Calculated properties

Ba2GeO2S2 [P21/m] by MACE-MPA-0 (machine-learned potential) → Hill-averaged shear modulus GH 18.23 GPa, E_Hill 46.92 GPa, isotropic Poisson ratio (VRH) 0.287, polycrystalline longitudinal sound velocity 3.688 km/s, transverse elastic wave velocity in the polycrystal 2.016 km/s, elastic Debye temperature θD 233.8 K
SnZn2SeTe2 [P3m1] by PET-OMat-S (machine-learned potential) → stiffness matrix element C11 52.14 GPa, stiffness matrix element C12 28.97 GPa, stiffness matrix element C13 18.26 GPa, stiffness matrix element C33 52.50 GPa, stiffness matrix element C44 -23.76 GPa
InGa3N3Sb [Cm] by r2SCAN meta-GGA → mean distance d_avg of the 3 nearest atoms from the Ga site 1.932 angstrom
Sr2LaTaO6 [C2/m], biaxially strained by -1% in the (001) plane by r2SCAN meta-GGA → orientationally averaged effective hole mass (harmonic average) 2.958 m₀, E_strain 1.833 meV per atom, average in-plane normal stress (+ tensile, − compressive) -1.774 GPa